## MgGa2SeSTe2 (P1)
DFT-LDA results
calculated band gap: 1.5 eV

## L12 Ni3Ge
r2SCAN meta-GGA results
remark: doubtful; without LO-TO splitting
highest zone-center phonon frequency: 297 cm⁻¹

## Cd3SnTe4 (I-42m)
DFT (PBEsol) results
lattice constant a: 6.656 Å
lattice constant c: 13.27 Å
density: 5.458 g/cm³
mean distance to the nearest neighbour: 2.849 Å

## Hf3Pt2SSe9 (P3m1)
r2SCAN+rVV10 results
density: 7.826 g/cm³
mean distance to the nearest neighbour: 2.588 Å
lattice constant a: 3.718 Å
lattice constant c: 29.57 Å
mean distance from the Pt site to its 6 nearest neighbours: 2.512 Å

## NaLi2F3 (I4/mmm)
r2SCAN-L results
formation energy: -2.9 eV per atom

## MoFe3Si2 (P4/mmm)
DFT (PBEsol) results
elastic constant C33: 432.6 GPa
elastic constant C44: 168.7 GPa
Poisson's ratio (Hill average): 0.271
longitudinal speed of sound in a polycrystal: 7.708 km/s
transverse speed of sound in a polycrystal: 4.321 km/s
elastic Debye temperature: 644.5 K

## Bi3GaP4 (Pm), same cell size and shape as In3GaP4
r2SCAN meta-GGA results
density of states within about 0.2 eV of the Fermi level: 0.316 states/eV per atom

## MoInOCl4 (C2)
r2SCANh results
calculated band gap: 1.1 eV

## Na2LiInBr2Cl4 (P1), uniaxial strain ε = +1.6% along [100]
DFT-LDA results
volume: 25 Å³ per atom

## NbW3CN3 (P3m1)
r2SCAN meta-GGA results
resistivity from phonons at 300 K (in the basal plane): 51.11 μΩ cm
resistivity from phonons at 300 K (along c): 45.96 μΩ cm
electron-phonon coupling constant λ: 1.244
electrons' mean free path at 300 K: 2.885 nm

## Ca6Pb2NF (Fm-3m)
r2SCAN meta-GGA results
volume: 24 Å³ per atom

## ZrRhBi (F-43m), (001)-plane biaxial strain: +2%, cell clamped out of plane
r2SCAN meta-GGA results
remark: doubtful
static dielectric constant: 26